DFT results

HfNF [Fdd2, no. 43]; r2SCAN; frequency of the softest optical mode at the Brillouin-zone center 103 cm-1; maximum zone-center phonon frequency without the nonanalytic correction 825 cm-1
TlCaI3 [Pnma, no. 62]; r²SCAN+rVV10; frequency of the softest optical mode at the Brillouin-zone center 13 cm-1; highest phonon frequency at Γ with the non-analytical term correction 220 cm-1